First-principles data

PBE+D3(BJ) predicts that PtTiS4 (space group P-3m1, trigonal) has a ΔHf of -0.93 eV/atom.
MACE-MPA-0 (machine-learned potential) gives ordered Ge0.5Si0.5O2 (space group Cm, monoclinic) (ordered Cm structure with 50% unlike-atom pairs) a total energy with respect to the Cm configuration with 75% unlike-atom pairs of -0.447 meV atom⁻¹.
DFT-LDA gives WVSi2 (space group Pmmm, orthorhombic) a lowest q = 0 optical phonon frequency ν_opt (minus sign if imaginary) of -137.3 cm⁻¹.
GGA-PBEsol gives SnWO5 (space group Pm) (+2.4% uniaxial strain along [100]) a longest Sn–neighbour distance in the first coordination sphere of 2.195 Å and a ⟨ε⊥⟩ of -0.496 %.
GGA-PBE gives CrB-type AlHf (P = 20 GPa) a D(E) averaged from about 0.2 eV below to about 0.2 eV above EF of 0.523 states/eV per atom and an avg. Fermi velocity vF of 4.898 10⁵ m/s.
GLLB-SC gives B2 AuCs (P = 2 GPa) a hole effective mass (harmonic mean over directions) of 0.238 m₀.
GGA-PBEsol gives ordered Mg0.5Hg0.5Te5 (space group C2/m, monoclinic) (P = 4 GPa) a D(E) averaged from about 0.4 eV below to about 0.4 eV above EF of 0.394 states/eV per atom.
PET-MAD-S 1.6 (machine-learned potential) gives PbCdSe2 (space group R-3m) a ΔHf of -0.67 eV/atom.